Simulation summary

We ran DFT (LDA) on ReAg2Cl6 (R-3) and found that its net spin moment is 0.0 Bohr magnetons per atom.
When Cd3F2Br2Cl2 (Fmmm) is calculated with DFT (PBEsol), the E_f is -1.3 eV per atom.
When tetragonal TlInSe2 (I4/mcm) is calculated with DFT (PBEsol), the E_f is -0.5 eV per atom.
We ran SevenNet-0 (machine-learned potential) on magnesium substituting for aluminum (next to 4 As) in In3Al2As4Sb (No. 8) (1 out of 6) and found that its energy of substitution is -0.3 eV.
We ran HSEsol on the (11-20) surface of Sc2InAlN4 (P3m1) (6.9 Å film) and found that its CBM depth below vacuum is 2.6 eV.
We ran DFT (PBE) on the (10-10) surface of SiNb2N3 (P-3m1) (5.0 Å film) (remark: doubtful) and found that its near-Fermi-level density of states (DOS, window half-width ≈ 0.2 eV) is 0.264 states/eV per atom.
We ran PBE+D3 on a neutral copper vacancy in CuGaAl (No. 216) (simulation box of 24 atoms) and found that its near-Fermi-level density of states (DOS, window half-width ≈ 0.4 eV) is 0.308 states/eV per atom.
When a (10-10) film of palladium (roughly 14 Å in thickness, outermost Pd sites occupied by Ag) is calculated with DFT (PBE), the E_vac − E_F is 4.7 eV.
We ran DFT (r2SCAN) on a CsBaI3(0 1 0) slab (No. 62) (10.5 Å thick) and found that its nearest-neighbor distance averaged over all atoms is 3.466 Å, its geometric slab thickness excluding atomic radii is 9.001 Å and its shortest interatomic distance d_min is 3.305 Å.
We ran DFT (PBEsol) on a fergusonite yttrium orthotantalate(0 1 0) slab (No. 15) (16.6 Å thick) and found that its ionization potential (IP) is 7.0 eV.
When Au4Br3Cl (No. 44) is calculated with DFT (PBEsol), the conduction-band effective mass is 0.17 mₑ.
When a neutral oxygen vacancy (next to 1 Nb and 1 Ti) in Ba2TiNbO6 (No. 123) (30-atom supercell, elemental reference states) is calculated with MACE-MPA-0 (machine-learned potential), the formation energy E_f is 5.9 eV.
We ran DFT (PBE) on MoRuN2 (No. 58) and found that its near-Fermi-level density of states (DOS, window half-width ≈ 0.2 eV) is 0.776 states/eV per atom.
We ran SevenNet-l3i5 (machine-learned potential) on a rutile rhodium(IV) oxide(0 0 1) slab (6.2 Å thick) and found that its surface energy is 1.6 J/m².
We ran DFT (LDA) on a Ta2AsP(0 1 0) slab (No. 44) (6.7 Å thick) and found that its E_vac − E_F is 4.9 eV.
We ran PW91 on the (100) surface of PtNiSiGe (P21) (10.8 Å film) and found that its near-Fermi-level density of states (DOS, window half-width ≈ 0.2 eV) is 0.389 states/eV per atom.
When a CrNiTe2(11-20) slab (No. 164) (4.0 Å thick) is calculated with DFT (PBE) (remark: doubtful), the surface energy is 0.2 J/m².
We ran GLLB-SC on a SnSiO4(0 1 0) slab (No. 14) (9.1 Å thick) and found that its computed E_gap is 4.5 eV.
We ran DFT (PBE) on the neutral hydrogen interstitial in GeSi2 (No. 12) (36-atom host supercell, Si-rich regime) and found that its formation energy E_f is 1.4 eV.
We ran WC on a neutral tantalum vacancy in TiTaAl6 (No. 123) (simulation box of 32 atoms) and found that its near-Fermi-level density of states (DOS, window half-width ≈ 0.4 eV) is 0.323 states/eV per atom.
When lead substituting for aluminum (site 3 of 3) in GaAl3B2N6 (No. 8) (1 out of 9) is calculated with DFT (r2SCAN) (remark: doubtful: it includes the strain energy of another functional's geometry), the energy of substitution is 8.1 eV.
We ran DFT (PBEsol) on arsenic substituting for tellurium in a sheet of HfSeTe (14.3% As doping) and found that its near-Fermi-level density of states (DOS, window half-width ≈ 0.4 eV) is 0.200 states/eV per atom.
We ran DFT (PBE) on cubic SrF2 (Fm-3m) and found that its computed E_gap is 6.8 eV.
When nitrogen substituting for carbon (site 6 of 6) in TiSiC2 (No. 156) (1 out of 24) is calculated with HSE06+D3(BJ) (remark: doubtful), the M_tot per cell is 1 Bohr magnetons.
We ran PET-OMAD-S (machine-learned potential) on Sn2SiGe3 (Imm2) and found that its compression modulus is 56 GPa.
We ran PET-OMat-S (machine-learned potential) on a neutral N vacancy (site 1 of 4) in Ti5Nb2N7 (C2/m) (42-atom cell, from the pure elements) and found that its formation energy E_f is 2.1 eV.
We ran PET-MAD-S 1.6+D3(BJ) (machine-learned potential) on As4P3Br3 (Cm) and found that its modulus of rigidity (Hill average) is 10.01 GPa and its modulus of elasticity (Hill average) is 25.72 GPa.
We ran DFT (PBEsol) on Cd3ZnTe2S2 (Cmm2) and found that its E_f is -0.5 eV per atom.
We ran DFT (r2SCAN) on a neutral tantalum vacancy in TiTaRu2 (No. 123) (simulation box of 32 atoms) and found that its near-Fermi-level density of states (DOS, window half-width ≈ 0.4 eV) is 0.405 states/eV per atom.
When Sb substituting for Ta (6-fold site) in Ta2NbN3 (P-62c) (1 in 12) is calculated with DFT (PBEsol), the energy of substitution is 6.6 eV.
When Rb4Al3GaO8 (No. 115) is calculated with SevenNet-0+D3(BJ) (machine-learned potential), the maximum phonon frequency at Γ (simulation cell) is 959.6 1/cm.
We ran DFT (PBE) on Sc3CuS3Te2 (No. 189) and found that its compression modulus is 41 GPa.